DFT results

crystal & case & functional & remark & barrier to hop into a neighbouring W vacancy [eV] \\
\hline
P on W's site in amorphous W64B20N16 & mean over sites & r²SCAN & not checked against measurements; a learned potential made the glass; some hops don't start from their lowest state; sites were chosen for an easy hop of the host's atom & 0.43 \\
amorphous W$_{39}$Si$_{23}$N$_{38}$ with one W atom replaced by Zn & mean of the per-site values & PBEsol on r2SCAN geometries & not checked against measurements; a learned potential made the glass; some hops don't start from their lowest state; sites were chosen for an easy hop of the host's atom & 0.60 \\